Calculated properties

compound	space group	case	theory	remark	result
rhombohedral LaAlO3	R-3c	Pt on La's site	DFT-HSE06	-	distance from the Pt atom to its nearest neighbour, O (charge +3) 1.96 Å; displacement of the Pt atom from the lattice site (charge +3) 0.90 Å; distance from the Pt atom to its nearest neighbour, O (charge +1) 1.89 Å; displacement of the Pt atom from the lattice site (charge +1) 0.96 Å; distance from the Pt atom to its nearest neighbour, O (charge 0) 2.04 Å; displacement of the Pt atom from the lattice site (charge 0) 0.91 Å
amorphous In-Zn mixed oxide with a molar In-to-Zn ratio of 1:3	-	Zn atom (neighbours O at 1.96, 1.96, 1.97 and 2.04 Å; nearest metal Zn at 3.00 Å), undefected host, quenched structure no. 6	LAK ΔSCF on r2SCAN geometries	not checked against measurements; a learned potential made the glass	core-level Zn 2p binding-energy shift (relative to its element's mean in the defect-free film) -0.22 eV
Mg at the Σ13 (510)[001] symmetric tilt grain boundary in fcc Al	-	areal solute density 1/1.22 nm⁻²	DFT-PBEsol	the same calculation in r2SCAN missed its lab check	segregation energy from a substitutional site in bulk Al (negative if bound) (most stable site) -0.54 eV
the reaction CH2C(CH2)NCH* → CH2C(CH2)N* + CH* on Ni/Si-terminated NiSi(010) (axes b < a < c)	-	-	r2SCAN+rVV10//rev-vdW-DF2	the same calculation in rev-vdW-DF2 missed its lab check; the saddle has no imaginary mode on a rigid slab	activation barrier from the adsorbed reactant 1.14 eV
SiH3(NiPr2) adsorbed on α-cristobalite SiO2(101) with 4.9 F per nm²	-	coverage 0.61 per nm², intact	ωB97M-V//r2SCAN+rVV10	not checked against measurements	adsorption energy (negative if bound) -0.51 eV
TiO2 in the rutile structure with Ti partially replaced by Sc and W (2 and 1, respectively, in 16 formula units)	-	T = 0 K, single domain, strain fixed at the zero-stress geometry, most favorable configuration found, SG Cm, ideal rutile cell axes, a ≤ b	r2SCAN+rVV10 with PBEsol's Born charges and ε∞	this method missed its lab check; the rutile cell can't hold a distortion that may lower it; functionals disagree on how polar it is; the cell is polar, so this may be a frozen ferroelectric's response; undoped rutile TiO2 comes out much too soft	permittivity between fields of ±1 MV/cm (along b) 171; polarization induced by 1 MV/cm (along b, in the stiffer sense) 14.40 μC/cm²; energy density stored at 1 MV/cm (along b, in the stiffer sense) 5.67 J/cm³; polarization induced by 1 MV/cm (along b, in the softer sense) 15.64 μC/cm²; energy density stored at 1 MV/cm (along b, in the softer sense) 6.17 J/cm³
hydroxylated monoclinic ZrO2(-111) surface (4.5 bridging OH/nm²)	-	C atom (bonded to 3 H and C; C-C 1.54 Å; one of 2 alike) of intact adsorbed AlEt3, surface coverage 0.75 nm⁻²	HSE06 ΔSCF on r2SCAN+rVV10 geometries	not checked against measurements; a bond of the surface opens	core-level C 1s binding-energy shift (relative to C bonded to 3 H and C in gaseous AlEt3) -1.26 eV
rhenium cluster (n = 4) on a bare TiC(100) substrate	-	lowest-energy 3D or upright configuration	r2SCAN+rVV10	-	shortest Re-Re distance within the cluster 2.29 Å; shortest distance to a surface C atom 1.95 Å; net Bader charge on the cluster 0.91 e; net Hirshfeld spin moment on the cluster 0.7 μB; adhesion energy against the free cluster frozen in this shape (positive if bound) 11.42 eV
InAlP2 (P-4m2) with Ge on 12.5% of the Al sites (1.4×10²¹ cm⁻³)	-	ordered alloy, periodic array of neutral dopants, at the undoped r2SCAN lattice, no spin-orbit coupling	LAK on r2SCAN geometries	not checked against measurements	share of the conduction band edge on Ge 5.2 %; spin splitting of the conduction band edge (minority minus majority) 0.028 eV
PtAl2	Fm-3m	Rh migration by the vacancy mechanism, on Al's site, paired with a vacancy of Al	PBEsol on r2SCAN geometries	not checked against measurements	solute-vacancy binding energy (positive if they attract) 0.96 eV
aqueous-phase process [Mn(C2H3O2)(H2O)4]⁺ + H2O → [Mn(C2H3O2)(OH)(H2O)4] + H⁺	-	ligand, in any protonation state: acetate	LC-ωPBE-D3(BJ)/SMD//B3LYP-D4 with no outer waters and a literature proton hydration energy	the same calculation in ωB97M-V/SMD missed its lab check; the method's mean absolute error on like measurements is 4.1 log units	pKa at 25 °C 15.4
non-crystalline WO3	-	one Ar atom	r2SCAN+rVV10	not checked against measurements; a learned potential made the glass; its cells are open ones, with large voids; in some cells one of the path's saddles is unconfirmed, so the barrier may be too low, or counted from a lower form of the glass, or a lower path may be missing, or the top is approximate, as no saddle converged	barrier to diffusion (highest point of the easiest path through the glass, relative to the lowest site, median over 3 cells) 0.16 eV; barrier to diffusion with zero-point energy (highest point of the easiest path through the glass, relative to the lowest site, median over 3 cells) 0.16 eV